formula & case & functional & remark & result \\
\hline
interstitial F in amorphous In-Ga-Zn oxide (In:Ga:Zn = 1:2:1) & charge -1, as a fluoride ion, with F bonded to Ga at 2.01 Å, In at 2.40 Å & DFT-r2SCAN & a learned potential made the glass & highest harmonic LVM wavenumber of the defect in a rigid host 341 1/cm; atoms-in-molecules (AIM) charge on that fluorine atom -0.81 e \\
gas-phase dissociative ionization e⁻ + ZnEt2(NH3) → ZnEt2 + NH3⁺ + 2 e⁻ & - & B2GP-PLYP-D3(BJ)//ωB97X-D3(BJ) & not checked against measurements & thermochemical threshold at 0 K 10.35 eV \\